{"formula": "beryllium-doped Hf0.5Zr0.5O2, antipolar orthorhombic phase (Pbca), 3.12% of cation sites doped, 1.56% of oxygen sites vacant as compensation", "case": "+2% biaxial strain relative to the polar phase's (111) plane, lowest-energy orientation for this phase, one Zr16Hf15BeO63 SQS cell", "xc": "r²SCAN+rVV10", "ECN(Be)": 3.0, "average length of bonds to Be [Å]": 1.583, "ECN(Hf)": 6.7, "average length of bonds to Hf [Å]": 2.143, "ECN(Zr)": 6.7, "average length of bonds to Zr [Å]": 2.161}